First-principles data

V2RhPt in P4/mmm was studied in GGA-PBEsol, where its electronic density of states near the Fermi level (within about 0.4 eV) equals 0.887 states/eV per atom. Within rSCAN, L10 IrMn ([110]–[001] shear strain: +3.6%) is found to have an electronic density of states near the Fermi level (within about 0.4 eV) of 1.110 states/eV per atom and a largest local magnetic moment (spin contribution) of 3.410 μ_B.